{"formula": "NaCaNb3W3O18", "sg": "P-3m1, trigonal", "xc": "r2SCAN meta-GGA", "shear elastic modulus [GPa]": 87.8, "Young's modulus [GPa]": 190}
{"formula": "AgCuFeAlTe4", "sg": "Pmm2", "xc": "r2SCAN+rVV10", "magnetic moment per atom [Bohr magnetons per atom]": 0.00}